Computed values

| Compound | Case | Functional | Adsorbate formation energy averaged over the layer, 13.3 nm⁻², with chemical potentials set by CH₄(g) and H₂(g) [eV] |
|---|---|---|---|
| an adlayer of CHC on Cu(111) | 0.9 nm² cell | optB88-vdW//rev-vdW-DF2 | 4.91 |